| compound | symmetry | system | method | remark | result |
|---|---|---|---|---|---|
| diamond cubic Si | Fd3̄m | substitutional rhenium atom, charge 0, spin 1/2, about D2d symmetry, nucleus: Si with 4 Si at 2.35 to 2.36 Å, 4.51 Å from the atom with the most spin, mean of 8 alike | PBEsol on HSE06 geometries | another electronic state than HSE06's; not a gapped ground state in this method | atomic spin population (Voronoi partitioning) 0.004 electrons |
| monoclinic HfO2 | P21/c | Mo on Hf's site, charge -3, spin 1/2, about C1 symmetry, nucleus: Hf with 7 O at 1.99 to 2.29 Å, 3.89 Å from the atom with the most spin | DD-PBE0 on HSE06 geometries | this charge is never the stable one | atomic spin population (Voronoi partitioning) 0.002 electrons |
| 4H-SiC | P6₃mc | tungsten on the silicon site, 4H polytype, charge 0, spin 1, on the quasi-cubic site of Si, about C3v symmetry, nucleus: Si with 4 C at 1.87 to 1.91 Å, 3.03 Å from the atom with the most spin, mean of 3 alike | DD-PBE0 on HSE06 geometries | - | atomic spin population (Voronoi partitioning) 0.024 electrons |
| β-Si₃N₄ | - | phosphorus on the silicon site, charge 0, spin 1/2, about C1 symmetry, nucleus: Si with 4 N at 1.72 to 1.74 Å, 3.15 Å from the atom with the most spin | HSE06 | this charge is never the stable one | atomic spin population (Voronoi partitioning) 0.039 electrons; site-projected net spin of s character (PAW sphere) 0.014 electrons; PAW-sphere p spin population of the atom 0.022 electrons; atomic d spin population ρd (PAW sphere) 0.003 electrons |
| quartz (SiO₂) | P3₂21 | hafnium on the silicon site paired with an oxygen-site vacancy, charge -1, spin 1/2, about C1 symmetry, nucleus: Hf with 3 O at 1.96 to 1.97 Å and 1 Si at 2.62 Å, part of the defect and with the most spin | PBEsol on HSE06 geometries | a lower, rearranged state exists | atomic spin population (Voronoi partitioning) 0.488 electrons |